Simulation summary

PBEsol ΔSCF on r²SCAN+rVV10 geometries gives a surface Cu atom (bonded to 9 Cu, and to P of the adsorbate; 0.1 Å above the adsorbate-free surface's top heavy atom) beside intact adsorbed PMe3 on clean Cu(111) (surface concentration Γ = 1.14 nm⁻²) (remark: its lab check passed, but had no case like this) a Cu 2p3/2 core-level binding energy relative to EF (calibrated against one experimental peak) of 933.10 eV and a ΔBE(Cu 2p3/2) vs. the substrate peak of 0.29 eV.